Crystal	Symmetry	Functional	Remark	Result
Mg2Sn3O8	C2/m	DFT (r2SCAN)	doubtful	directional harmonic mean hole mass ⟨1/mh*⟩⁻¹ 2.154 m₀
ordered GaP₀.₆As₀.₄	Imm2	DFT-PBEsol	-	directional harmonic mean hole mass ⟨1/mh*⟩⁻¹ 0.168 m₀; modulus of rigidity (Hill average) 48.98 GPa; Young's modulus (Voigt–Reuss–Hill average) 121.6 GPa; νH 0.241; empirically estimated Vickers hardness 7.396 GPa